Simulation summary

* 4H-SiC, complex formed by a vanadium atom occupying a Si lattice site and a Si-on-C antisite, 4H polytype, charge -1, spin 1, on the quasi-cubic site of C and the quasi-cubic site of Si, about C3v symmetry, nucleus: C with 3 Si at 1.83 to 1.84 Å and 1 V at 2.00 Å, 2.0 Å from the atom with the most spin, mean of 3 alike: PBEsol on HSE06 geometries A$_{iso}$(¹³C) -7.40 MHz, anisotropic ¹³C HFC A$_{aniso}$ (A∥ = A$_{iso}$ + 2A_aniso) 1.70 MHz, ∫(ρ↑ − ρ↓) dV over the atom's Voronoi cell 0.026 electrons
* diamond (carbon), substitutional Mn atom, charge +1, spin 1, about C3v symmetry, nucleus: C with 4 C at 1.51 to 1.55 Å, 2.56 Å from the atom with the most spin, mean of 12 alike: HSE06 A$_{iso}$(¹³C) 10.9 MHz, anisotropic ¹³C HFC A$_{aniso}$ (A∥ = A$_{iso}$ + 2A_aniso) 1.71 MHz, ∫(ρ↑ − ρ↓) dV over the atom's Voronoi cell 0.014 electrons, local s-channel spin population (PAW-sphere projection) 0.003 electrons, p-orbital spin population in the atom's PAW sphere 0.009 electrons